According to r2SCAN+U+rVV10, InCrF4 in C2/m has a volume of 16.0 Å³ per atom.